Simulation summary

| Crystal | Symmetry | Case | Functional | Result |
|---|---|---|---|---|
| ZnSnTe2 | R-3m | 2 + 2 superlattice | r2SCAN meta-GGA | heat of formation -0.23 eV atom⁻¹ |
| Ti2SiGe | Pmc2_1 | 1:1 superlattice | SCAN | calculated band gap Eg 0.00 eV |
| PbSn2S2Te | Cmc2_1 | - | DFT (PBEsol) | average volume per atom 29.0 Å3/atom |
| YPt2B2C | I4/mmm | - | r2SCAN meta-GGA | heat of formation -0.72 eV atom⁻¹ |